| crystal | system | method | remark | initial-state O 1s binding-energy shift (relative to its element's mean in the defect-free film) [eV] | initial-state O 1s binding-energy shift (relative to the same atom without the defect) [eV] |
|---|---|---|---|---|---|
| a-InGaZnO4 at a low density of 5.24 g/cm³ | O atom (bonded to 2 Ga and 1 Zn; 2.83 Å from the defect) at an O vacancy holding one H (charge -1; as H on metal; the missing O was bonded to 2 Ga and 1 Zn; nearest metals Ga at 1.8 Å, Ga at 1.9 Å, Zn at 2.4 Å, Zn at 3.1 Å and Zn at 3.3 Å) | r²SCAN | not checked against measurements; a learned potential made the glass; metals trap two of the electrons, and in HSE06 such forms are almost never as stable as charge +1; without the cell's charged background, about 0.2 eV higher per unit of positive charge; with the core hole its sign may differ | 0.05 | 0.19 |